With ωB97X-D3(BJ), we obtain for the gas-phase reaction Mo(MeCp)(CO)(NO) + Si(OH)(NH2)3 → MoH(OSi(NH2)3)(MeCp)(CO)(NO) (second reactant: a molecular model of a silanol on nitride; surface modeled: silicon nitride) a Hirshfeld charge on the Mo in the first reactant of 0.43 e, a H-O distance (reacting bond in the second reactant) of 0.96 Å and a H-O Mayer bond order (reacting bond in the second reactant) of 0.94.
Calculations on the reaction Hf(NMe2)4 → C8H23HfN4* + H* (by C-H scission; Hf(NMe2)4 = tetrakis(dimethylamido)hafnium) at a full inhibitor layer of trimethoxy(propyl)silane (bound by Si(nPr)(OMe)3 → SiC5H13O2* + CH2O* + ½ H2; 2.0 per nm²), less one molecule per cell, on clean W(110) surface (cell footprint 1.48 nm², gas pressure set to 10 Pa) with transition-state theory on rev-vdW-DF2//r²SCAN+rVV10 (remark: not checked against measurements; the reference layer relaxed to a lower form; with estimated vibrations) yield a Arrhenius activation energy of the reaction from the adsorbed state (250 °C) of 0.38 eV, a log10 of the rate constant of the reaction from the adsorbed state in s⁻¹ (250 °C) of 9.4, a log10 of the reverse rate constant in s⁻¹ (250 °C) of 0.2 and a log10 of the reaction probability per collision (250 °C) of 0.0.
Calculations on the gas-phase dissociative electron attachment e⁻ + TiOI → TiO + I⁻ with B2GP-PLYP-D3(BJ)//ωB97X-D3(BJ) (remark: not checked against measurements) yield a thermochemical threshold energy at 0 K of 0.42 eV.
With r²SCAN-D4/SMD//B3LYP-D4, we obtain for the aqueous cleavage of the Si-C bond of Si(CH3)2(OH)-CH3 (a cluster model of a low-k organosilicate) by water (3 further explicit waters, in pure water, dissociative path) (remark: this method missed its lab check; the change with temperature is unreliable) a log10 of the Eyring rate per bond in s⁻¹ (80 °C, in pure water) of -14.9 and a log10 of the Eyring rate per bond in s⁻¹ (160 °C, in pure water) of -11.4.
With optB88-vdW//r²SCAN+rVV10, we obtain for bis(ethylcyclopentadienyl)ruthenium adsorbed on a full inhibitor layer of hexafluoroacetylacetone (enol) (bound by Hhfac → C5HO2F6* + ½ H2; 2.7 per nm²), less one molecule per cell, on clean Cu(111) surface (1.48 nm² supercell) (remark: not checked against measurements; the inhibitors move aside, over an unknown barrier) a molecular adsorption energy (negative if bound) of -1.51 eV.
With PBE0-D3(BJ), we obtain for gaseous Fe(cod)(CO)3 (cod: 1,5-cyclooctadiene) a dipole moment of 3.62 D, a HOMO energy of -6.14 eV, a calculated HOMO-LUMO gap of 5.68 eV, a zero-point energy of 553.0 kJ/mol, a standard entropy at 298 K of 494 J/(mol K) and a harmonic wavenumber of the strongest infrared band of 2064 cm-1.
With rev-vdW-DF2, we obtain for the band of the Si-N stretch of N bonded to two C and Si (mixed with the motion of the slab's own bonds; symmetric N-C stretch of CH3 bonded to N; one mode per cell) at the reacting site after the step SiMe3(NMe2) → SiMe3* + NMe2* on bare buckled-dimer Si(100)-p(2×2) surface (cell area 1.2 nm²) (remark: not checked against measurements; the product may have lower forms) an infrared intensity (per cell, field normal to the surface) of 3.9 km/mol.
Calculations on the etch step (*CH2)2(*O)SiF + HF(g) → (*CH2)2SiF2 + *OH (HF breaking the Si-O back bond; CH2 in place of two of the site's O neighbours) on α-cristobalite SiO2(101) slab terminated by 4.9 single Si–OH groups per nm² of surface (1.63 nm² surface cell) with r²SCAN+rVV10 yield a Si-F distance at the transition state (a bond that the reaction forms) of 2.08 Å, a O-H distance at the transition state (a bond that the reaction forms) of 1.06 Å, a F-H distance at the transition state (a bond that the reaction breaks) of 1.37 Å, a Si-O distance at the transition state (a bond that the reaction breaks) of 1.80 Å and a lower bound on the transition state's imaginary frequency of 308 cm-1.
With harmonic transition-state theory on r²SCAN+rVV10//rev-vdW-DF2, we obtain for the reaction HMe-amd* → Me-amd* + H* on Si-terminated MnP-type RhSi(011) (axes b < a < c) (HMe-amd: N,N'-dimethylacetamidine, Me-amd: N,N'-dimethylacetamidinate) (remark: the same calculation in rev-vdW-DF2 missed its lab check on barriers) a log10 of the forward rate constant in s⁻¹ (200 °C) of 5.8, a log10 of the forward rate constant in s⁻¹ (300 °C) of 6.9, a log10 of the forward rate constant in s⁻¹ (400 °C) of 7.7, a log10 of the backward rate constant in s⁻¹ (300 °C, per site at unit coverages) of 5.5 and a log10 of the reaction probability per collision from the gas (300 °C) of 0.0.
With r2SCAN, we obtain for O interstitial at the Σ5 (310)[001] symmetric tilt grain boundary in CsCl-type IrAl (best interstitial site found, one segregated atom per 0.85 nm² of boundary plane) (remark: not checked against measurements) a segregation energy from an interstitial site in bulk IrAl (negative if bound) of -3.22 eV.
With transition-state theory with Eckart tunneling on ωB97M-V//ωB97X-D3(BJ), we obtain for vapor-phase ligand exchange between MoO2Cl2 and SiH3N(CH3)2 giving MoO2(N(CH3)2)Cl and SiH3Cl (remark: not checked against measurements) a log10 of the rate constant in cm³ molecule⁻¹ s⁻¹ (100 °C, high-pressure limit) of -19.0, a log10 of the rate constant in cm³ molecule⁻¹ s⁻¹ (200 °C, high-pressure limit) of -18.4, a log10 of the rate constant in cm³ molecule⁻¹ s⁻¹ (300 °C, high-pressure limit) of -17.9 and a log10 of the rate constant in cm³ molecule⁻¹ s⁻¹ (400 °C, high-pressure limit) of -17.6.
Calculations on the transition state of the gas-phase reaction Hf(N(CH3)2)3Cp + SiH(NH2)3 → HfH(N(CH3)2)2Cp + Si(NH2)3(N(CH3)2) (singlet path, step 1 of 2; second reactant: a molecular model of a hydride on nitride; surface modeled: silicon nitride) with ωB97X-D3(BJ) yield a Si-N distance (bond that the reaction forms) of 2.70 Å and a Si-N Mayer bond order (bond that the reaction forms) of 0.10.
Calculations on a Ge3≡Ge• dangling bond near the GeO2/Ge(001) interface (0.9 Å into the Ge from interface 1, total charge 0, reaction: Ge• + H2 → Ge-H + H) with r²SCAN + transition-state theory with a kT/h prefactor (remark: one path at one site in one model; not checked against measurements) yield a log10 of the zero-point-corrected forward rate per second (at 125 °C) of -3.9 and a log10 of the zero-point-corrected forward rate per second (at 400 °C) of 3.2.
Calculations on perovskite-type PbZrO3 (SG R3c, relaxed to stress = 0, a_pc ≤ b_pc ≤ c_pc, 1 domain, 0 K, const. strain) with LDA (remark: not checked against measurements; the cell is polar, so this may be a frozen ferroelectric's response) yield a static permittivity along a of 65.9, a static permittivity along b of 68.0 and a static permittivity along c of 68.0.
With B2GP-PLYP-D3(BJ)//ωB97X-D3(BJ), we obtain for the gas-phase ion-pair formation e⁻ + TeH(NHMe) → TeH⁻ + NHMe⁺ (rearranged) + e⁻ (remark: not checked against measurements) a thermochemical threshold energy at 0 K of 5.88 eV.
With r2SCAN, we obtain for Cl at the coincidence interface of Ir(111) with Si-terminated 3C-SiC(111) (one solute atom per 0.77 nm², matched at 4:3 surface cells, rotated by 30°, SiC strained by 1.9% and 1.9%) (remark: not checked against measurements; an idealized interface, with no sites tried inside the SiC; the conductor would break within itself first) a free-surface segregation energy from a substitutional site in bulk Ir (negative if bound) (solute on the Ir fracture surface) of -6.30 eV.
With r²SCAN+rVV10, we obtain for NH3 on the clean SrO-terminated tetragonal SrTiO3(001) surface (associative (non-dissociative) adsorption at 0.83 nm⁻²) (remark: the real surface's reconstruction is left out) a deformation energy of the surface of 0.05 eV, a deformation energy of the adsorbate of 0.05 eV, an interaction energy of the deformed adsorbate and surface of -0.84 eV, a nonlocal dispersion term of the adsorption energy of -0.12 eV, a zero-point energy change on adsorption of 0.09 eV and a highest harmonic wavenumber of the adsorbate of 3600 cm-1.
With HSE06 ΔSCF on r²SCAN+rVV10 geometries, we obtain for an O atom (in C2H3O2; bonded to C, and to Mg of the surface; accepting an H bond from O; one of 2 alike) of reacted acetic acid (split into C2H3O2 (on Mg) and H (on O)) on pristine MgO (100) facet (adsorbed at a surface density of 0.71 × 10¹⁴ per cm²) (remark: other products may be lower) a core-level O 1s binding energy (from the vacuum level of the adsorbate-free surface, calibrated to one measured line) of 535.97 eV and a core-level O 1s binding-energy shift (relative to the substrate's own line) of 2.27 eV.
Calculations on substitutional Si on the O site in alpha-Al2O3 (orientationally averaged, 1×10²⁰ cm⁻³ defects in the +4 charge state, Si displaced on relaxation into an interstitial–vacancy-like pair, without phonon–carrier scattering) with HSE06 (partly with r²SCAN force constants) + T-matrix and Boltzmann transport (remark: the same calculation in r2SCAN missed its lab check on dopants that give free carriers) yield a lattice thermal conductivity at 300 K (with only the defect's mass change) of 36.7 W/(m K).
Calculations on (Y, Al) co-substituted perovskite SrTiO3 (6 Y on Sr sites and 6 Al on Ti sites per 8 formula units) (single SQS cell, stress σ = 0, SG Pm, pseudocubic setting with a ≤ b ≤ c) with PBEsol (remark: the same calculation in r2SCAN+rVV10 missed its lab check; omits the quantum motion that keeps real SrTiO3 non-polar) yield a soft-mode frequency along a of 192 cm-1, a soft-mode frequency along b of 215 cm-1, a soft-mode frequency along c of 212 cm-1, a soft-mode share of the ionic permittivity along a of 0.27, a soft-mode share of the ionic permittivity along b of 0.12 and a soft-mode share of the ionic permittivity along c of 0.15.
With r²SCAN+rVV10, we obtain for the Mo(110)/w-Al0.75Sc0.25N(0001)/Mo(110) capacitor in short circuit (8 cation planes thick, ordered alloy with zigzag chains of the rarer cation, bcc Mo strained to fit the film, abrupt single-domain model, planes counted from the interface that the polarization points away from) (remark: not checked against measurements; the electrode is strained by up to 6.3%) a density of states at the Fermi level in cation plane 1 of 0.028 per eV per cation, a density of states at the Fermi level in cation plane 2 of 0.0019 per eV per cation, a density of states at the Fermi level in cation plane 3 of 0.00027 per eV per cation, a density of states at the Fermi level in cation plane 4 of 4.9e-05 per eV per cation, a density of states at the Fermi level in cation plane 5 of 0.00013 per eV per cation and a density of states at the Fermi level in cation plane 6 of 0.00087 per eV per cation.
Calculations on the gas-phase reaction As(OtBu)3 → As(OtBu)2 + OtBu with a collision-limit estimate on ωB97M(2)//PBE0-D3(BJ) (remark: not checked against measurements) yield a log10 of an upper bound on the high-pressure rate constant in s⁻¹ (200 °C) of -15.9, a log10 of an upper bound on the high-pressure rate constant in s⁻¹ (300 °C) of -9.5 and a log10 of an upper bound on the high-pressure rate constant in s⁻¹ (400 °C) of -5.0.
Calculations on the second transition state in the aqueous cleavage of the Si-O bond of SiH2(OH)-OSiH3 (a cluster model of hydrogen silsesquioxane) by HF (3 further explicit waters, etchant at 1 mol/L, associative path; at this point: H transfer) with ωB97M-V/SMD//B3LYP-D4 yield a Si-O Wiberg bond order (bond to the leaving group) of 0.40, an intrinsic atomic orbital charge on the central Si of 1.41 e and an intrinsic atomic orbital charge on the leaving O of -0.92 e.
Calculations on a vacuum-separated HfO2 (101) slab containing 16 cation planes and constructed from the non-centrosymmetric orthorhombic structure (space group Pca2_1) (polar along c, both faces bare and identified by their as-cleaved polarity) with r²SCAN+rVV10 (remark: not checked against measurements; the film left that phase as it relaxed, and what it became depends on the search; the phase may yet survive in DFT; a lower form may have been missed) yield a mean cation Bader charge in cation layer 7 (counted from the polarization's positive face) of 2.67 e, a mean cation Bader charge in cation layer 8 (counted from the polarization's positive face) of 2.66 e, a mean cation Bader charge in cation layer 9 (counted from the polarization's positive face) of 2.66 e, a mean cation Bader charge in cation layer 10 (counted from the polarization's positive face) of 2.66 e, a mean cation Bader charge in cation layer 11 (counted from the polarization's positive face) of 2.66 e and a mean cation Bader charge in cation layer 12 (counted from the polarization's positive face) of 2.66 e.
With r²SCAN+rVV10//rev-vdW-DF2, we obtain for the reaction Ru(chd)(CO)3* → Ru(cyclo[CH2CHCHCHCHCH])(CO)3* + H* on Ru(10-15) (chd: 1,3-cyclohexadiene) (remark: the same calculation in rev-vdW-DF2 missed its lab check; the barrier may be far too high, as the path may not begin at the reactant's lowest pose; it probably has a faster way to split) an activation barrier from the adsorbed reactant of 0.79 eV and an energy of the transition state relative to the gas-phase reactant of -3.94 eV.
With ωB97M-V without VV10//ωB97X-D3(BJ), we obtain for gaseous Y(NH2)2 (name: diamidoyttrium) a dipole moment of 0.14 D.
With harmonic transition-state theory on RPBE//rev-vdW-DF2, we obtain for RhF4* → RhF3* + F* on Al/Rh-terminated RhAl(110) (remark: further bonds break past the saddle) a log10 of the forward rate constant in s⁻¹ (200 °C) of 11.9, a log10 of the forward rate constant in s⁻¹ (300 °C) of 12.3, a log10 of the forward rate constant in s⁻¹ (400 °C) of 12.6 and a log10 of the backward rate constant in s⁻¹ (300 °C, per site at unit coverages) of 13.0.
With scalar-relativistic ωB97M-V, we obtain for the Pd–Cs pair (neutral atoms, isolated) (lowest-energy state found, with respect to the isolated atoms) (remark: not checked against measurements) an interaction energy (1.4 Å apart) of 44.93 eV, an interaction energy (1.5 Å apart) of 28.40 eV, an interaction energy (1.6 Å apart) of 17.65 eV, an interaction energy (1.8 Å apart) of 6.089 eV, an interaction energy (2 Å apart) of 1.353 eV and an interaction energy (2.2 Å apart) of -0.429 eV.
Calculations on an O atom (bonded to 1 In and 2 Ga; 2.62 Å from the defect) at interstitial H (charge -1; as H on metal; nearest metals Ga at 1.6 Å, Zn at 2.5 Å, Zn at 2.8 Å, Ga at 3.1 Å and Ga at 3.2 Å) in amorphous InGaZnO4 (cooled at 270 K/ps) with LAK on r²SCAN geometries (remark: such values missed their lab check; a learned potential made the glass; usually not the lowest form at this charge; the sign means little, as η is near 1) yield a quadrupole coupling C_Q of ¹⁷O of 5.69 MHz.
With harmonic transition-state theory on optB88-vdW//rev-vdW-DF2, we obtain for the reaction Mo(CH3C(O)CC(CH3)O)(acac)2* → Mo(acac)2* + CH3C(O)CC(CH3)O* on Mo(110) (acac: acetylacetonate) (remark: the same calculation in rev-vdW-DF2 missed its lab check on barriers) a log10 of the forward rate constant in s⁻¹ (200 °C) of 6.6, a log10 of the forward rate constant in s⁻¹ (300 °C) of 7.8, a log10 of the forward rate constant in s⁻¹ (400 °C) of 8.6 and a log10 of the backward rate constant in s⁻¹ (300 °C, per site at unit coverages) of -3.4.
Calculations on AP-stacked bilayer PtSe2 along the sliding path from AbC AcB to AbC BaC (1 GPa pressure applied perpendicular to the layers, first letter is the lowest site, anion sites in capitals) with LDA (remark: the same calculation in r2SCAN+rVV10 missed its lab check) yield a width of a shear domain wall (Frenkel-Kontorova model) of 2.18 nm.
With r²SCAN+rVV10, we obtain for the reaction Si-O + HCl → Si-Cl + H-O of one molecule with one Si-O bond in P-doped silica glass (PSG, atomic P/Si = 1/8, Si32P4O74 supercell) (scission of a representative 1.62 Å bond, with 4 O around the attacked silicon and 2 Si subtending 141° at the leaving oxygen) (remark: the glass is a bond-switching model; other bonds change too; the highest of 2 saddles; rough, as the saddle's unstable mode wasn't resolved) a zero-point correction to the transition-state energy (relative to the free gas and the empty glass) of 0.07 eV.